Relaxed structures from a DFT study of these cases:
- an N vacancy with added F near the interface of Si3N4 on the polar faces of GaN
- an N vacancy near the interface of Si3N4 on the polar faces of GaN

They can include metastable forms and reference structures, such as a clean host or a free molecule. Learned potentials proposed many of the starting structures, and made any amorphous part.

A periodic cell (Ga75H21N145Si50, net moment 1 μB), relaxed in r2SCAN:
291
Lattice="11.4786 0 0 -0.4415 11.4701 0 -0.2932 -0.2245 23.9293" pbc="T T T"
H 7.227 10.349 0.055
N 10.201 1.203 0.485
N -0.011 6.568 0.574
N 9.156 4.367 0.679
N 7.009 1.941 0.812
N 6.124 4.972 0.776
N 3.051 5.749 0.85
N 2.187 8.833 0.816
N 10.562 9.6 0.792
N 1.721 0.402 0.868
N 3.823 2.676 0.869
N 0.755 3.519 0.855
N 8.305 7.333 0.936
N 5.276 8.062 0.887
N 4.399 11.086 0.872
N 7.458 10.392 1.042
Ga 8.759 2.471 1.256
Ga 1.772 7.002 1.334
Ga 9.27 10.948 1.334
Ga 0.431 1.639 1.392
Ga 5.692 3.149 1.4
Ga 10.931 4.827 1.424
Ga 4.743 6.247 1.413
Ga 10.13 7.814 1.364
Ga 0.861 10.153 1.383
Ga 6.601 0.268 1.538
Ga 3.401 0.869 1.486
Ga 2.574 4.063 1.466
Ga 7.841 5.54 1.461
Ga 3.931 9.318 1.492
Ga 7.012 8.605 1.553
N 8.809 2.493 3.276
N 10.968 4.811 3.341
N 1.694 7.076 3.329
N 10.11 7.834 3.318
N 9.242 10.925 3.31
N 3.491 0.934 3.426
N 0.374 1.725 3.357
N 5.663 3.25 3.364
N 2.574 3.993 3.407
N 7.88 5.537 3.379
N 4.816 6.309 3.377
N 3.92 9.352 3.409
N 0.829 10.107 3.359
N 6.563 0.193 3.46
N 7.011 8.603 3.459
Ga 1.697 0.433 3.99
Ga 10.105 1.228 3.994
Ga 7.028 2.004 3.976
Ga 3.91 2.729 4.023
Ga 0.81 3.498 3.999
Ga 9.215 4.257 3.984
Ga 6.105 5.022 4.01
Ga 3.025 5.799 3.97
Ga -0.046 6.585 4.003
Ga 8.356 7.322 4.011
Ga 5.24 8.073 4.048
Ga 2.131 8.843 4.008
Ga 10.548 9.632 3.973
Ga 7.484 10.41 4.017
Ga 4.359 11.144 4.06
N 7.018 2.001 5.938
N 0.818 3.514 5.949
N 9.221 4.279 5.931
N 3.029 5.806 5.933
N -0.06 6.578 5.949
N 8.351 7.341 5.948
N 10.542 9.644 5.927
N 1.699 0.458 5.957
N 10.105 1.23 5.952
N 3.911 2.749 5.971
N 6.123 5.038 5.951
N 5.239 8.097 5.979
N 2.14 8.87 5.955
N 7.472 10.413 5.963
N 4.354 11.161 5.996
Ga 6.572 0.215 6.577
Ga 3.458 0.972 6.607
Ga 0.393 1.737 6.614
Ga 8.777 2.5 6.581
Ga 5.678 3.256 6.585
Ga 2.584 4.028 6.59
Ga 10.986 4.787 6.584
Ga 7.891 5.554 6.558
Ga 4.79 6.303 6.581
Ga 1.717 7.081 6.574
Ga 10.11 7.876 6.582
Ga 7.016 8.623 6.561
Ga 3.905 9.372 6.588
Ga 0.822 10.152 6.6
Ga 9.238 10.917 6.593
N 6.56 0.218 8.534
N 8.774 2.515 8.528
N 5.67 3.265 8.531
N 2.584 4.034 8.546
N 10.993 4.794 8.535
N 7.888 5.579 8.497
N 4.795 6.306 8.525
N 1.716 7.089 8.512
N 10.111 7.913 8.528
N 7.012 8.639 8.502
N 3.904 9.372 8.522
N 9.241 10.931 8.545
N 3.46 0.988 8.557
N 0.406 1.749 8.582
N 0.829 10.164 8.562
Ga 9.209 4.313 9.132
Ga 6.133 5.043 9.146
Ga -0.059 6.605 9.111
Ga 8.344 7.366 9.109
Ga 5.243 8.1 9.103
Ga 7.467 10.423 9.126
Ga 4.33 11.159 9.139
Ga 10.106 1.251 9.176
Ga 7.003 2.01 9.151
Ga 3.903 2.771 9.206
Ga 0.845 3.533 9.239
Ga 3.024 5.813 9.179
Ga 2.142 8.866 9.17
Ga 10.561 9.686 9.246
Ga 1.721 0.461 9.254
N -0.091 6.639 11.024
N 8.343 7.402 11.038
N 5.266 8.088 11.038
N 10.093 1.281 11.115
N 6.998 2.014 11.107
N 9.19 4.359 11.062
N 6.142 5.035 11.096
N 3.021 5.832 11.121
N 2.153 8.84 11.104
N 7.469 10.439 11.081
N 4.302 11.123 11.074
N 1.74 0.458 11.223
N 3.902 2.793 11.16
N 0.843 3.561 11.24
N 10.571 9.747 11.261
Ga 6.508 0.208 11.608
Ga 7.009 8.646 11.602
Ga 8.777 2.574 11.696
Ga 5.673 3.27 11.743
Ga 10.955 4.88 11.66
Ga 7.87 5.65 11.718
Ga 4.805 6.314 11.693
Ga 1.65 7.062 11.727
Ga 10.098 7.92 11.727
Ga 3.928 9.316 11.684
Ga 3.511 0.988 11.835
Ga 0.385 1.737 11.841
Ga 9.183 11.023 11.797
Ga 2.621 4.094 11.933
Ga 0.94 10.127 11.934
H 3.85 1.112 13.392
H 0.274 1.525 13.38
N 6.368 0.068 13.473
N 8.876 2.902 13.565
N 10.736 5.194 13.588
N 5.061 6.234 13.581
N 1.331 7.117 13.629
N 9.981 7.855 13.629
N 7.028 8.656 13.594
N 4.035 8.753 13.634
N 8.046 5.844 13.654
N 5.657 3.218 13.826
N 2.989 4.367 13.802
N 1.612 9.84 13.771
N 8.65 11.333 13.843
H 6.627 3.508 14.012
H -0.066 4.535 14.014
Si 9.09 4.562 14.095
H 4.123 9.675 14.082
Si 8.398 7.494 14.188
Si 7.075 10.456 14.169
Si -0.255 6.837 14.267
Si 5.408 7.747 14.296
Si 2.34 8.321 14.293
Si 4.585 4.769 14.351
H 9.416 10.872 14.361
Si 5.825 1.417 14.469
H 0.578 2.68 14.453
Si 8.88 1.588 14.704
N 0.616 3.427 15.149
Si 1.328 10.597 15.23
Si 2.206 4.04 15.308
N 1.796 0.81 15.532
N 7.316 1.535 15.456
N 9.212 4.25 15.745
N 4.928 0.697 15.814
N 10.258 1.715 15.778
N -0.34 10.512 15.782
N 3.392 2.937 15.938
N 5.572 7.845 15.919
N 2.736 7.905 15.944
N 8.379 7.903 15.861
N 6.863 10.328 15.856
N -0.437 6.797 16.02
Si 10.653 3.386 16.134
N 4.604 5.141 16.077
Si 0.127 0.741 16.255
Si 3.286 1.31 16.265
H 9.095 5.027 16.387
N 1.954 5.381 16.397
Si 6.607 0.314 16.487
Si 6.898 8.669 16.459
Si 3.401 6.379 16.618
Si 9.728 7.605 16.869
Si 2.6 9.346 16.956
Si 4.401 3.693 17.082
H 6.502 2.689 17.242
Si 0.484 5.775 17.187
Si -0.242 10.186 17.455
N 11.045 4.179 17.589
N 5.63 2.661 17.772
H 6.694 6.147 17.814
N 2.861 1.306 17.925
N 10.182 8.947 17.868
N -0.1 0.385 17.977
N 1.33 9.902 18.049
N 9.306 6.426 18.054
N 7.092 8.959 18.135
H 2.449 0.44 18.243
N 7.032 0.398 18.158
N 3.775 6.671 18.306
N 3.341 4.002 18.389
N 0.546 6.758 18.669
Si 7.81 6.034 18.772
Si 7.423 10.522 18.849
Si 3.631 8.299 18.876
Si 2.651 2.593 19.026
Si 9.937 3.877 18.972
Si 5.905 1.403 19.093
N 9.594 2.206 19.129
N 8.207 4.444 19.293
Si 10.481 6.473 19.348
Si 10.411 0.719 19.39
H 8.61 2.112 19.358
Si 3.764 5.301 19.404
N 9.005 10.748 19.425
Si 9.931 9.241 19.547
Si 6.524 8.317 19.643
Si 1.376 9.981 19.797
N 5.055 0.04 19.875
N 1.17 2.835 19.943
N 2.3 8.519 19.997
N 4.883 8.528 19.98
N 10.778 4.914 20.052
N 5.264 4.707 20.176
N 7.339 6.936 20.228
Si 1.499 7.042 20.209
N 3.677 2.185 20.319
N 9.787 7.716 20.28
N 6.822 9.921 20.35
N 2.109 0.136 20.426
N 6.411 2.409 20.422
Si 6.977 4.051 20.406
N 2.303 5.519 20.357
N -0.184 9.797 20.389
Si 0.907 4.44 20.608
Si 5.043 10.078 20.828
Si 3.731 0.505 20.854
Si 4.871 3.16 20.89
H -0.425 10.564 21.023
Si 1.138 1.44 21.055
N 11.002 0.84 21.169
Si 8.628 7.338 21.464
H 0.144 8.184 21.625
N 0.56 7.256 21.699
N 3.437 10.177 21.764
Si 7.457 10.134 21.953
N 8.462 0.308 22.176
N 7.284 4.299 22.15
N 0.619 4.723 22.325
N 9.439 5.971 22.376
N 8.289 8.729 22.351
N 4.153 0.914 22.515
Si 9.866 1.225 22.523
N 1.652 2.204 22.547
N 10.072 2.97 22.54
N 4.519 3.546 22.513
H 5.379 6.076 22.547
N 5.791 10.272 22.488
H 7.653 0.796 22.573
Si -0.29 6.136 22.703
Si 8.897 4.336 22.824
Si 5.739 4.704 22.961
Si 3.378 2.345 23.079
Si 0.337 3.256 23.067
Si 4.316 10.885 23.092
H 1.94 8.633 23.723
H 10.184 9.354 23.701
H 5.018 7.871 23.797
H 7.979 7.25 23.853

A periodic cell (Ga75H21N145Si50, charge -2, net moment 1 μB), relaxed in r2SCAN:
291
Lattice="11.4786 0 0 -0.4415 11.4701 0 -0.2932 -0.2245 23.9293" pbc="T T T"
H 7.187 10.374 0.054
N 10.2 1.213 0.478
N -0.013 6.582 0.563
N 9.152 4.38 0.671
N 7.004 1.963 0.817
N 6.122 4.999 0.762
N 3.045 5.77 0.85
N 2.183 8.852 0.805
N 10.559 9.615 0.785
N 1.716 0.42 0.873
N 3.817 2.718 0.883
N 0.747 3.534 0.854
N 8.302 7.352 0.927
N 5.271 8.079 0.881
N 4.392 11.098 0.858
N 7.452 10.409 1.039
Ga 8.756 2.482 1.252
Ga 1.767 7.025 1.325
Ga 9.262 10.962 1.325
Ga 0.425 1.654 1.39
Ga 5.689 3.175 1.391
Ga 10.924 4.842 1.418
Ga 7.838 5.558 1.449
Ga 4.739 6.267 1.403
Ga 10.128 7.829 1.355
Ga 0.859 10.169 1.375
Ga 6.582 0.282 1.519
Ga 3.41 0.888 1.457
Ga 2.565 4.085 1.468
Ga 7.006 8.624 1.544
Ga 3.93 9.342 1.479
N 8.806 2.506 3.273
N 10.963 4.826 3.337
N 1.69 7.092 3.323
N 10.107 7.847 3.311
N 9.239 10.937 3.305
N 3.488 0.95 3.413
N 0.369 1.739 3.356
N 5.66 3.268 3.361
N 2.567 4.011 3.41
N 7.876 5.552 3.371
N 4.812 6.323 3.372
N 3.915 9.365 3.403
N 0.825 10.119 3.354
N 6.557 0.208 3.451
N 7.006 8.616 3.454
Ga 1.697 0.447 3.978
Ga 10.1 1.24 3.989
Ga 7.024 2.017 3.966
Ga 3.906 2.742 4.014
Ga 0.803 3.512 3.998
Ga 9.21 4.27 3.979
Ga 6.103 5.037 4.006
Ga 3.021 5.815 3.967
Ga -0.05 6.598 3.998
Ga 8.352 7.336 4.004
Ga 5.234 8.088 4.041
Ga 2.129 8.857 4.003
Ga 10.544 9.645 3.968
Ga 7.478 10.425 4.008
Ga 4.354 11.159 4.05
N 7.015 2.01 5.934
N 9.218 4.288 5.93
N 6.121 5.049 5.95
N 3.028 5.816 5.932
N -0.061 6.586 5.947
N 8.348 7.35 5.945
N 10.541 9.653 5.925
N 1.698 0.467 5.951
N 10.103 1.238 5.951
N 3.908 2.759 5.967
N 0.815 3.523 5.951
N 5.236 8.106 5.976
N 2.139 8.879 5.953
N 7.469 10.422 5.958
N 4.351 11.17 5.991
Ga 6.569 0.225 6.573
Ga 3.456 0.981 6.603
Ga 0.391 1.744 6.611
Ga 8.774 2.508 6.577
Ga 5.675 3.265 6.581
Ga 2.582 4.037 6.587
Ga 10.982 4.796 6.583
Ga 7.889 5.564 6.557
Ga 4.788 6.313 6.579
Ga 1.714 7.091 6.573
Ga 10.108 7.884 6.578
Ga 7.014 8.632 6.558
Ga 3.903 9.382 6.585
Ga 0.821 10.162 6.597
Ga 9.235 10.925 6.589
N 6.558 0.223 8.534
N 8.771 2.521 8.529
N 5.668 3.271 8.532
N 2.583 4.04 8.548
N 10.991 4.799 8.538
N 7.886 5.584 8.5
N 4.793 6.313 8.527
N 1.715 7.095 8.514
N 10.108 7.917 8.528
N 7.009 8.645 8.503
N 3.903 9.378 8.523
N 9.239 10.937 8.545
N 3.459 0.994 8.558
N 0.405 1.754 8.584
N 0.829 10.17 8.563
Ga 9.207 4.318 9.132
Ga 6.131 5.049 9.147
Ga -0.061 6.611 9.11
Ga 8.342 7.371 9.109
Ga 5.242 8.106 9.105
Ga 7.466 10.428 9.125
Ga 4.329 11.164 9.139
Ga 10.105 1.256 9.175
Ga 7.001 2.014 9.15
Ga 3.902 2.776 9.206
Ga 0.843 3.536 9.239
Ga 3.023 5.818 9.18
Ga 2.14 8.872 9.171
Ga 10.561 9.69 9.246
Ga 1.721 0.466 9.256
N -0.091 6.639 11.026
N 8.343 7.402 11.042
N 5.267 8.088 11.044
N 10.093 1.281 11.117
N 6.998 2.015 11.11
N 9.188 4.359 11.066
N 6.141 5.036 11.101
N 3.021 5.832 11.125
N 2.155 8.84 11.108
N 7.469 10.44 11.083
N 4.302 11.123 11.078
N 1.745 0.459 11.231
N 3.904 2.794 11.163
N 0.843 3.56 11.245
N 10.573 9.748 11.265
Ga 6.509 0.208 11.609
Ga 7.011 8.647 11.605
Ga 8.777 2.573 11.697
Ga 5.675 3.27 11.747
Ga 10.955 4.879 11.659
Ga 7.869 5.651 11.721
Ga 4.805 6.314 11.698
Ga 1.649 7.064 11.729
Ga 10.099 7.922 11.726
Ga 3.928 9.316 11.691
Ga 3.517 0.99 11.839
Ga 0.385 1.735 11.842
Ga 9.185 11.022 11.799
Ga 2.621 4.093 11.935
Ga 0.941 10.127 11.941
H 3.885 1.122 13.398
H 0.27 1.525 13.381
N 6.368 0.061 13.474
N 8.875 2.897 13.569
N 10.734 5.188 13.59
N 5.057 6.227 13.589
N 1.33 7.11 13.632
N 9.983 7.848 13.629
N 4.036 8.745 13.644
N 7.031 8.653 13.598
N 8.048 5.842 13.66
N 5.655 3.215 13.833
N 2.988 4.354 13.805
N 1.613 9.829 13.777
N 8.645 11.332 13.853
H 6.625 3.5 14.022
H -0.068 4.527 14.014
Si 9.09 4.556 14.097
H 4.121 9.667 14.093
Si 8.401 7.493 14.192
Si 7.073 10.453 14.176
Si -0.255 6.83 14.269
Si 5.409 7.739 14.306
Si 2.339 8.311 14.305
H 0.571 2.661 14.449
Si 4.584 4.758 14.356
H 9.413 10.871 14.368
Si 5.814 1.404 14.474
Si 8.873 1.58 14.709
N 0.611 3.412 15.143
Si 1.331 10.579 15.24
Si 2.204 4.018 15.309
N 1.793 0.795 15.532
N 7.31 1.53 15.46
N 9.211 4.24 15.746
N 4.925 0.681 15.818
N 10.256 1.7 15.781
N -0.337 10.495 15.792
N 3.387 2.916 15.94
N 5.589 7.836 15.924
N 2.737 7.885 15.95
N 8.389 7.906 15.862
N 6.859 10.328 15.861
N -0.44 6.782 16.019
Si 10.651 3.369 16.133
N 4.598 5.121 16.08
Si 0.125 0.723 16.263
Si 3.282 1.29 16.274
H 9.1 5.015 16.392
N 1.944 5.359 16.392
Si 6.606 0.315 16.505
Si 6.907 8.671 16.466
Si 3.387 6.353 16.621
Si 9.734 7.599 16.874
Si 2.621 9.337 16.967
Si 4.398 3.668 17.09
Si 0.477 5.753 17.186
H 6.515 2.693 17.294
Si -0.223 10.176 17.47
N 11.041 4.159 17.586
N 5.622 2.638 17.782
H 6.695 6.137 17.817
N 2.866 1.284 17.93
N 10.199 8.934 17.873
N -0.098 0.373 17.981
N 9.305 6.412 18.05
N 7.112 8.953 18.136
N 1.351 9.908 18.055
N 7.035 0.393 18.172
H 2.511 0.403 18.273
N 3.768 6.637 18.297
N 3.334 3.974 18.391
N 0.541 6.729 18.658
Si 7.811 6.018 18.774
Si 3.638 8.264 18.875
Si 7.418 10.515 18.87
Si 9.934 3.858 18.974
Si 5.872 1.369 19.128
N 9.595 2.188 19.13
Si 2.677 2.555 19.053
H 8.605 2.086 19.33
N 8.205 4.424 19.283
Si 10.482 6.454 19.346
Si 10.42 0.706 19.403
Si 3.768 5.273 19.402
N 9.01 10.736 19.431
Si 6.536 8.3 19.64
Si 9.938 9.232 19.551
Si 1.403 9.965 19.816
N 5.057 0.01 19.887
N 1.183 2.817 19.947
N 10.778 4.894 20.049
N 2.294 8.479 19.959
N 4.9 8.473 19.959
N 5.269 4.686 20.163
N 7.353 6.919 20.226
Si 1.504 7.019 20.194
N 3.704 2.136 20.328
N 9.794 7.703 20.274
N 6.418 2.393 20.438
Si 6.971 4.031 20.401
N 2.303 5.497 20.351
N -0.173 9.784 20.386
N 6.824 9.889 20.36
N 2.115 0.118 20.456
Si 0.913 4.42 20.607
Si 4.868 3.137 20.907
Si 5.012 10.013 20.858
Si 3.751 0.396 20.962
H -0.41 10.553 21.019
Si 1.16 1.427 21.071
N 11.012 0.837 21.172
Si 8.635 7.333 21.462
H 0.158 8.177 21.607
N 0.563 7.244 21.682
N 3.499 10.172 21.725
Si 7.443 10.122 21.965
N 7.283 4.306 22.141
N 8.471 0.302 22.161
N 0.616 4.722 22.321
N 9.443 5.967 22.368
N 8.304 8.722 22.351
H 7.653 0.793 22.532
Si 9.868 1.223 22.516
N 10.067 2.971 22.534
N 4.497 3.62 22.505
H 5.426 6.129 22.535
N 5.808 10.27 22.521
N 4.141 0.977 22.578
N 1.652 2.22 22.554
Si -0.288 6.136 22.694
Si 8.894 4.337 22.816
Si 5.737 4.742 22.941
Si 4.287 10.914 23.049
Si 3.398 2.388 23.086
Si 0.334 3.257 23.064
H 1.952 8.66 23.713
H 10.178 9.367 23.693
H 7.975 7.284 23.845
H 5.011 7.905 23.79

A periodic cell (Ga75H21N145Si50, charge +3), relaxed in HSE06:
291
Lattice="11.4786 0 0 -0.4415 11.4701 0 -0.2932 -0.2245 23.9293" pbc="T T T"
H 7.265 10.268 0.032
N 10.196 1.216 0.466
N 0.054 6.596 0.537
N 9.211 4.389 0.692
N 1.716 0.416 0.846
N 7.021 1.946 0.807
N 3.873 2.698 0.833
N 0.795 3.549 0.835
N 6.159 4.964 0.782
N 2.188 8.84 0.849
N 10.567 9.619 0.798
N 4.339 11.056 0.789
N 3.078 5.761 0.855
N 8.331 7.341 0.932
N 5.29 8.06 0.91
N 7.447 10.382 1.016
Ga 8.761 2.48 1.279
Ga 9.26 10.953 1.34
Ga 0.439 1.659 1.384
Ga 5.72 3.15 1.429
Ga 10.979 4.845 1.436
Ga 4.767 6.248 1.434
Ga 1.809 7.011 1.381
Ga 10.157 7.829 1.367
Ga 0.867 10.173 1.409
Ga 6.567 0.256 1.472
Ga 3.401 0.886 1.462
Ga 2.617 4.071 1.473
Ga 7.874 5.55 1.479
Ga 3.939 9.313 1.517
Ga 7.022 8.597 1.581
N 0.377 1.737 3.347
N 8.815 2.501 3.281
N 10.986 4.824 3.346
N 10.125 7.839 3.32
N 9.239 10.933 3.31
N 6.552 0.191 3.415
N 3.494 0.944 3.407
N 5.673 3.255 3.378
N 2.588 3.997 3.41
N 7.894 5.544 3.391
N 4.827 6.31 3.394
N 1.707 7.081 3.356
N 3.925 9.357 3.428
N 0.833 10.12 3.374
N 7.021 8.605 3.478
Ga 1.703 0.447 3.998
Ga 10.112 1.234 3.999
Ga 7.03 1.993 3.971
Ga 3.917 2.73 4.034
Ga 0.823 3.505 4.009
Ga 9.229 4.264 3.994
Ga 6.117 5.027 4.029
Ga 3.038 5.801 3.995
Ga -0.035 6.594 4.027
Ga 8.37 7.329 4.029
Ga 2.136 8.855 4.031
Ga 10.55 9.642 3.985
Ga 7.475 10.421 4.018
Ga 5.244 8.077 4.068
Ga 4.359 11.154 4.064
N 7.016 1.998 5.939
N 9.225 4.282 5.944
N 10.542 9.651 5.944
N 1.699 0.465 5.97
N 10.107 1.234 5.961
N 3.908 2.751 5.984
N 0.818 3.518 5.965
N 6.122 5.042 5.971
N 3.028 5.811 5.958
N -0.058 6.585 5.974
N 8.354 7.349 5.969
N 5.234 8.101 6.001
N 2.136 8.877 5.979
N 7.466 10.42 5.969
N 4.348 11.167 6.008
Ga 6.567 0.218 6.586
Ga 3.453 0.978 6.624
Ga 0.392 1.74 6.627
Ga 8.775 2.5 6.583
Ga 5.677 3.254 6.588
Ga 2.583 4.032 6.603
Ga 10.987 4.793 6.599
Ga 7.893 5.558 6.565
Ga 4.787 6.307 6.6
Ga 1.718 7.09 6.6
Ga 10.113 7.883 6.601
Ga 7.012 8.629 6.57
Ga 3.899 9.377 6.606
Ga 0.821 10.16 6.619
Ga 9.233 10.922 6.6
N 8.763 2.513 8.539
N 5.658 3.263 8.546
N 7.88 5.582 8.511
N 6.995 8.641 8.525
N 6.548 0.215 8.553
N 3.447 0.993 8.592
N 0.399 1.747 8.611
N 2.575 4.04 8.569
N 10.988 4.802 8.562
N 4.78 6.311 8.557
N 1.712 7.101 8.551
N 10.109 7.919 8.559
N 3.887 9.373 8.555
N 0.826 10.17 8.6
N 9.232 10.933 8.564
Ga 9.199 4.312 9.128
Ga 6.122 5.043 9.142
Ga -0.06 6.613 9.139
Ga 8.335 7.37 9.102
Ga 5.226 8.104 9.12
Ga 7.458 10.423 9.129
Ga 4.319 11.159 9.143
Ga 10.095 1.253 9.186
Ga 6.991 2.007 9.154
Ga 3.891 2.781 9.216
Ga 0.836 3.534 9.247
Ga 3.007 5.815 9.202
Ga 2.129 8.873 9.214
Ga 1.71 0.462 9.285
Ga 10.555 9.696 9.261
N 8.327 7.409 11.045
N 10.075 1.281 11.137
N 6.973 2.001 11.121
N 9.169 4.357 11.069
N 6.122 5.033 11.101
N -0.086 6.651 11.072
N 5.234 8.09 11.088
N 7.455 10.428 11.102
N 4.28 11.116 11.096
N 3.878 2.806 11.2
N 2.995 5.827 11.165
N 2.134 8.846 11.189
N 1.735 0.453 11.312
N 0.824 3.562 11.26
N 10.567 9.761 11.307
Ga 6.496 0.194 11.61
Ga 10.933 4.878 11.64
Ga 6.99 8.641 11.584
Ga 8.75 2.571 11.689
Ga 7.85 5.653 11.685
Ga 4.784 6.294 11.684
Ga 10.08 7.931 11.711
Ga 3.906 9.32 11.726
Ga 3.523 1 11.795
Ga 5.667 3.27 11.752
Ga 1.652 7.064 11.804
Ga 9.16 11.027 11.812
Ga 0.356 1.749 11.865
Ga 2.58 4.097 11.968
Ga 0.926 10.119 12.005
H 4.086 1.181 13.434
H 0.222 1.588 13.42
N 6.26 -0.039 13.463
N 8.789 2.908 13.567
N 10.688 5.186 13.58
N 8.004 5.863 13.631
N 5.021 6.204 13.601
N 9.955 7.864 13.625
N 6.968 8.61 13.638
N 1.342 7.077 13.747
N 5.586 3.208 13.825
N 3.998 8.719 13.771
N 8.992 -0.124 13.861
N 2.911 4.381 13.889
H -0.114 4.54 13.999
N 1.57 9.751 13.997
H 6.551 3.451 14.068
Si 9.022 4.566 14.055
Si -0.295 6.825 14.219
Si 8.382 7.477 14.164
Si 5.424 7.724 14.205
H 4.109 9.653 14.185
Si 7.007 10.451 14.176
Si 4.551 4.708 14.337
Si 5.606 1.31 14.397
H 0.496 2.762 14.44
H 9.332 10.936 14.419
Si 2.339 8.263 14.492
Si 8.732 1.585 14.686
N 0.553 3.424 15.223
Si 0.938 10.515 15.311
N 7.16 1.475 15.406
Si 2.176 3.988 15.403
N 1.666 0.711 15.583
N 10.704 10.685 15.639
N 9.104 4.303 15.715
N 4.809 0.57 15.822
N 10.088 1.775 15.812
N 3.372 2.845 15.926
N 5.578 7.704 15.932
N 8.343 7.89 15.86
N 6.726 10.259 15.856
N 10.977 6.786 15.968
Si 10.509 3.407 16.101
N 4.664 5.067 16.067
Si -0.027 0.83 16.23
N 2.815 7.781 16.224
Si 3.194 1.209 16.268
H 8.998 5.096 16.33
Si 6.494 0.285 16.48
Si 6.907 8.663 16.484
Si 4.287 6.757 16.564
N 1.846 5.17 16.744
Si 9.699 7.627 16.857
N 1.163 9.709 16.906
Si 4.465 3.575 17.027
Si 0.271 5.684 17.081
H 6.528 2.552 17.185
Si -0.451 10.212 17.264
N 10.899 4.186 17.556
Si 1.823 8.347 17.608
N 5.661 2.544 17.721
N 2.799 1.173 17.936
H 6.765 6.119 17.869
N 10.171 8.949 17.909
N -0.11 0.34 17.971
N 7.053 0.363 18.149
N 9.36 6.453 18.051
H 2.328 0.335 18.235
N 3.974 6.469 18.238
N 7.08 8.914 18.152
Si 2.711 5.279 18.261
N 3.435 3.817 18.356
N 0.601 6.936 18.392
Si 7.912 5.998 18.799
H 8.67 2.066 18.933
Si 7.442 10.496 18.861
Si 2.661 2.474 19.011
Si 9.963 3.882 18.991
Si 5.911 1.359 19.106
N 9.647 2.207 19.165
N 8.296 4.423 19.307
Si 10.54 6.583 19.297
Si 10.441 0.714 19.432
N 2.132 8.648 19.362
N 9.043 10.719 19.505
Si 10.119 9.321 19.633
Si 4.78 6.388 19.745
Si 6.657 8.27 19.712
N 5.045 -0.047 19.871
N 1.204 2.86 19.923
N 10.888 5.026 19.928
N 2.206 5.572 19.944
Si 1.541 7.166 20.055
N 3.8 2.236 20.232
N 5.507 4.901 20.185
N 7.535 6.91 20.221
N 5.038 8.008 20.2
N 9.935 7.786 20.311
N 6.727 9.889 20.307
N 6.39 2.484 20.366
N 2.192 0.263 20.49
Si 7.147 4.003 20.485
N 0.041 9.847 20.534
Si 1.783 10.008 20.511
Si 0.928 4.472 20.555
Si 3.831 0.644 20.837
Si 4.885 3.357 20.763
Si 4.888 9.847 20.774
Si 1.154 1.503 21.097
H -0.303 10.665 21.062
N 11.027 0.858 21.182
Si 8.742 7.369 21.486
N 0.741 7.298 21.606
H 0.286 8.214 21.582
N 3.238 9.907 21.576
Si 7.329 10.136 21.938
N 8.399 0.3 22.188
N 7.395 4.279 22.189
N 0.724 4.758 22.253
N 9.564 5.998 22.34
N 8.238 8.753 22.282
N 4.543 3.638 22.411
N 5.591 10.156 22.386
N 4.128 0.901 22.497
N 1.716 2.269 22.532
N 10.146 2.998 22.519
H 7.614 0.817 22.601
Si 9.845 1.227 22.552
H 5.54 6.09 22.567
Si -0.168 6.17 22.682
Si 8.997 4.358 22.864
Si 3.466 2.379 23.047
Si 5.816 4.696 22.981
Si 4.118 10.808 22.988
Si 0.404 3.298 23.056
H 10.211 9.391 23.709
H 5.035 7.885 23.823
H 1.952 8.619 23.76
H 7.976 7.259 23.854
